When layered hexagonal (held flat) AlN with Ca on 8.33% of the cation sites and Zr on 8.33% of the cation sites (clamped to the wurtzite phase's (0001) plane at 0% biaxial strain, one quasi-random Al40Ca4Zr4N48 cell) is calculated with r²SCAN+rVV10, the average Bader charge of Al is 2.51 e, the average Bader charge of Ca is 1.36 e, the average Bader charge of Zr is 2.31 e and the average Bader charge of N is -2.40 e.
We ran r²SCAN+rVV10 on rock salt AlN with P on 4.17% of the anion sites (variable-cell relaxation to zero stress, Al48P2N46 supercell) and found that its average Bader charge of Al is 2.54 e, its average Bader charge of N is -2.54 e and its average Bader charge of P is -2.50 e.
We ran r²SCAN+rVV10 on (Mg, Hf) co-doped layered hexagonal AlN with 16.7% Mg and 16.7% Hf on the cation sites, layers held flat (wz (0001) in-plane lattice, ε∥ = -3%, 1 SQS, Al32Mg8Hf8N48) and found that its average Bader charge of Al is 2.52 e, its average Bader charge of Mg is 1.69 e, its average Bader charge of Hf is 2.31 e and its average Bader charge of N is -2.34 e.
When layered hexagonal (held flat) AlN with Ca on 8.33% of the cation sites and Ti on 8.33% of the cation sites (clamped to the wurtzite phase's (0001) plane at +3% biaxial strain, one quasi-random Al40Ca4Ti4N48 cell) is calculated with r²SCAN+rVV10, the average Bader charge of Al is 2.52 e, the average Bader charge of Ca is 1.36 e, the average Bader charge of Ti is 2.06 e and the average Bader charge of N is -2.38 e.
When sphalerite-type AlN with Be and Hf occupying 12.5% and 12.5% of the cation sublattice, respectively (relaxed lattice parameters and positions (zero stress), one Al36Be6Hf6N48 SQS, no configurational averaging) is calculated with r²SCAN+rVV10, the average Bader charge of Al is 2.49 e, the average Bader charge of Hf is 2.29 e, the average Bader charge of Be is 1.73 e and the average Bader charge of N is -2.37 e.
When (In, Y) co-doped layered hexagonal AlN with 16.7% In and 16.7% Y on the cation sites, layers held flat (relaxed lattice parameters and positions (zero stress), one Al32In8Y8N48 SQS, no configurational averaging) is calculated with r²SCAN+rVV10, the average Bader charge of Al is 2.50 e, the average Bader charge of In is 1.58 e, the average Bader charge of Y is 1.97 e and the average Bader charge of N is -2.26 e.
When rock-salt AlN co-doped with 8.33 at.% Li and 8.33 at.% V (cation basis) (relaxed lattice parameters and positions (zero stress), one Al40Li4V4N48 SQS, no configurational averaging) is calculated with r²SCAN+rVV10, the average Bader charge of Al is 2.54 e, the average Bader charge of V is 2.04 e, the average Bader charge of Li is 0.88 e and the average Bader charge of N is -2.36 e.